DFT results

Crystal & Symmetry & System & measured & Theory & Remark & Result \\
\hline
ZrBa$_{2}$Li$_{2}$S$_{5}$ & C2/m & -1% biaxial strain in the (001) plane & - & r²SCAN & - & lowest ω$_{opt}$(Γ) (< 0 if imaginary) 50.18 1/cm; mean high-frequency relative permittivity 5.377; n$_{avg}$ (long-wavelength limit, mean over directions) 2.319 \\
indium monoselenide & Cm & - & InSe (phase not stated): band gap = 1.2 eV & DSH & - & computed band gap E$_{g}$ 1.5 eV \\
AgCdCaBa & Amm2 & - & - & r²SCAN & - & density 4.874 g/cm³; mean nearest-neighbour distance 3.130 Å; lattice parameter a 4.852 Å; cell parameter along the b axis 4.418 Å; unit-cell parameter c 12.64 Å; average distance from the Cd site to its 9 nearest neighbors 3.324 Å \\
Ta2MnRu & Fm-3m & - & - & PET-OMat-S (machine-learned potential) & - & B$_{0}$ 240 GPa \\
In$_{7}$As$_{2}$Sb$_{5}$ & R3m & +0.75% uniaxial strain along [11-20] & - & GGA-PBEsol & without LO-TO splitting & highest optical phonon frequency at Γ 203 1/cm \\
MoTi$_{3}$ & Imma & - & - & HSEsol & - & computed band gap E$_{g}$ 0.0 eV \\
tetragonal AIS & - & +2% uniaxial strain along [100], other dimensions held & - & HISS & - & lowest ω$_{opt}$(Γ) (< 0 if imaginary) 43.51 1/cm \\
ilmenite sodium niobium oxide & - & +1% biaxial strain in the (0001) plane & - & vdW-DF2 & - & energy difference ΔE with respect to the unstrained lattice 1.976 meV/atom; direction-averaged in-plane stress σ$_{ip}$ (positive for tension) 2.487 GPa \\
La$_{2}$ZnN$_{2}$ & I4/mmm & - & - & HSE & - & DOS near E$_{F}$ (about ±0.2 eV) 0.284 states/eV per atom \\
CaYSi2 & Amm2 & - & - & PET-OMAD-S (machine-learned potential) & - & mean atomic volume 22 A^3/atom \\
LaPd2Al & R-3m & - & - & SCAN+rVV10 & - & DOS near E$_{F}$ (about ±0.2 eV) 0.528 states/eV per atom; average v$_{F}$ 5.561 10⁵ m/s \\
La2Mn2O3S2 & I4/mmm & - & - & PET-OMat-S (machine-learned potential) & - & Hill shear modulus 40.56 GPa; modulus of elasticity (Hill average) 103.8 GPa; Poisson's ratio from the Hill-averaged bulk and shear moduli 0.280; longitudinal acoustic velocity (polycrystalline average) 5.017 km/s; S-wave velocity of the polycrystalline material 2.773 km/s; Debye temperature from elastic wave velocities 354.4 K \\